Calculated properties

LuScSiGeO$_7$ in No. 1 | PBE | density 5.131 g/cm³ | mean distance to the nearest neighbour 1.775 Å | lattice constant a 4.851 Å | lattice constant b 5.512 Å | lattice constant c 5.560 Å | mean distance from Si to its 4 nearest neighbours 1.652 Å
GaSbSe$_2$Te in No. 160, freestanding sheet, 1 layer thick | PBE+D3(BJ) | formation energy -0.18 eV per atom
zinc blende gallium antimonide(110) surface in No. 216, film thickness 17.6 Å | TPSS | ionization energy 4.46 eV; vs experiment: ionisation energy 4.76 eV (single crystal, (110) face, photoelectric threshold)
Hf$_2$S$_2$SeTe in No. 6, freestanding sheet, layer count 2 | r2SCAN+D3(BJ) | ionization energy 5.17 eV
Ga4SbP3 in P-43m | PBEsol | volume 22.0 Å³ per atom
lithium gallium selenide in No. 33, I replacing Se (site 1 of 2), sublattice concentration 1/16 | PET-OMat-S (machine-learned potential) | substitution energy 0.77 eV
Al$_3$N$_2$As in No. 44, neutral vacant As site, 30-atom simulation cell, with respect to the elemental phases | PBE+D3(BJ) (remark: doubtful: it includes the strain energy of another functional's geometry) | formation energy 1.56 eV
TiSiC$_2$(11$\bar{2}$0) surface in No. 186, film thickness 6.3 Å | PBEsol | electron affinity 3.53 eV
Ta2TiC3 in Immm, neutral C vacancy (site 2 of 2), 30-atom cell, from the pure elements | PET-OMAD-S (machine-learned potential) | formation energy 0.71 eV
Ga$_2$AlAs$_2$Sb(11$\bar{2}$0) surface in No. 156, film thickness 4.2 Å | HSE06 | ionization energy 5.64 eV
Mg5S3Te2 in I-4m2, (100) surface, 6.4 Å film | SevenNet-l3i5 (machine-learned potential) | surface energy 0.44 J/m²
LiH in Fm-3m, (110) surface, 5.7 Å film | PBE | distance between the film's outermost nuclei 4.167 Å | shortest distance between two atoms 1.862 Å